Compound; Space group; Functional; Lattice constant a [Å]; Lattice constant c [Å]; Density [g/cm³]; Mean distance to the nearest neighbour [Å]; Mean distance from Rh to its 6 nearest neighbours [Å]
BaSrRhO4; I4mm; GGA-PBEsol; 3.919; 12.85; 6.594; 2.146; 1.989